{"compound": "CaBe2CS", "space_group": "P3m1", "system": "+2.4% biaxial strain in the (0001) plane", "method": "SevenNet-l3i5 (machine-learned potential)", "lowest optical phonon at the zone centre (negative if imaginary) [cm⁻¹]": 160.5}
{"compound": "orthorhombic Fe4NaKAs4", "space_group": "Cmmm, No. 65", "system": "alternating spin-up and spin-down (001) planes", "method": "LDA", "magnetic moment [μB/atom]": 0.18}
{"compound": "gallium(II) sulfide (GaS)", "system": "2D slab, in-plane uniaxial ε = -0.8%, ⊥ shortest lattice translation", "method": "PBE", "ionization potential [eV]": 6.24}
{"compound": "Ti2ZrS6", "system": "2D slab", "method": "r2SCAN+rVV10", "remark": "doubtful", "electron effective mass [m_e]": 0.51}